According to PBEsol, Mn6/Rh(111) (lowest-energy isomer identified, without surface reaction) (remark: the same calculation in r2SCAN+rVV10 missed its lab check) has an energy released per atom when isolated adatoms aggregate into the cluster (positive if exothermic) of 0.27 eV, an E$_{detach}$ (one atom to an isolated adatom) of 0.41 eV, a binding energy per atom relative to free atoms (positive = bound) of 4.26 eV, an energy to split into supported clusters of 4 and 2 atoms of 0.69 eV and an energy to split into supported clusters of 3 and 3 atoms of 0.61 eV.

At the r²SCAN level, an Sn atom inserted into amorphous Si$_{2}$N$_{2}$O (defect charge 0, ensemble average over cells) (remark: a learned potential made the glass; an electronic state is unsure) shows a Bader net charge q$_{B}$ of Sn at the top of the migration barrier of 0.68 e, a M$_{tot}$ at the migration TS of 0.0 Bohr magnetons, a nearest-neighbour distance of Sn at the migration saddle point of 2.17 angstrom and a host strain energy at the saddle point of the hop of 5.25 eV.

At the LAK on r²SCAN geometries level, an O atom (bonded to 3 In and 1 Zn; to 4 In without the defect; 3.22 Å from the defect) at an O vacancy (charge +2; the missing O was bonded to 1 In and 2 Zn; nearest metals Zn at 2.0 Å, In at 2.2 Å, Zn at 2.4 Å, Ga at 2.7 Å and Ga at 2.7 Å) in am-InGaZnO$_{4}$ (remark: such values missed their lab check; a learned potential made the glass) shows a nuclear quadrupole coupling constant C_Q of ¹⁷O of 3.34 MHz.

At the rev-vdW-DF2 level, H loss from Si$_{3}$H$_{8}$* to give SiH$_{3}$SiH$_{2}$SiH$_{2}$* and H* on the Si-terminated (110) facet of Mo$_{3}$Si already carrying 17.0 O adatoms per nm² (surface cell area 1.35 nm²) (remark: this method missed its lab check on clean surfaces' barriers; the surface itself rearranges; the layer rearranges into a lower form than its reference; an adsorbed state may be short-lived; it may split as it lands; the layer has a lower arrangement that the search missed; counts from the reactant's rearranged layer; the top may be too high, as its layer is in a higher form than the reactant's; the search may have missed a lower arrangement of the layer; may include a further rebuilding of the surface; a lower path, on which other bonds change too, may exist) shows an intrinsic activation energy of the surface step, from the adsorbed reactant of 1.15 eV.

According to HSE06, the $\mathrm{C_{Si}}$–$\mathrm{Al_{Si}}$ complex in zinc-blende silicon carbide (3C polytype, charge 0, spin 1/2, about Cs symmetry, nucleus: C with 3 Si at 1.85 to 1.87 Å and 1 Al at 1.95 Å, 3.27 Å from the atom with the most spin, mean of 2 alike) has a smallest-magnitude principal value of the ¹³C hyperfine tensor of 1.65 MHz, an intermediate-magnitude principal value of the ¹³C hyperfine tensor of 1.78 MHz, a largest-magnitude principal component of the carbon-13 HFC tensor of 19.3 MHz and a core contribution to A$_{iso}$(¹³C) of -6.41 MHz.

At the r²SCAN+rVV10 level, Mg,Mo co-doped antipolar orthorhombic Pbca ZrO$_{2}$ with 6.25% Mg and 6.25% Mo on the cation sites (unstressed, disorder represented by a single Zr$_{28}$Mg$_{2}$Mo$_{2}$O$_{64}$ quasirandom cell) shows a mean Bader charge on Mg atoms of 1.78 e, a mean Bader charge on Zr atoms of 2.69 e, a mean Bader charge on Mo atoms of 2.86 e and a mean Bader charge on O atoms of -1.32 e.

According to B3LYP-D4/C-PCM, H$_{3}$PO$_{4}$-assisted hydrolysis of the Si-Br bond of Si(SiH$_{3}$)$_{3}$-Br (cluster model of halogen-etched Si) in water (plus 3 explicit H2O, etchant conc. 1 M, proceeding associatively) (remark: this method missed its lab check; another of the molecules may react from a side branch more easily; rough, as its top isn't a saddle) has a Gibbs free energy increase at 25 °C between the two points that define the ωB97M-V barrier of 43.9 kJ mol⁻¹.

According to rev-vdW-DF2, an ordered monolayer of the carboxylic acid C12H22O2 (R-COOH → RCOO* + H*, R = undec-10-enyl, H* on a surface anion) on bare monoclinic ZrO2(-111) (4.51 molecules per nm², 2 per cell) has a number of gauche defects in the tails of 0 per cell, an average number of bonds formed with the substrate of 1.5 per molecule and an average length of the bonds between the molecule's oxygen and surface zirconium of 2.22 angstrom.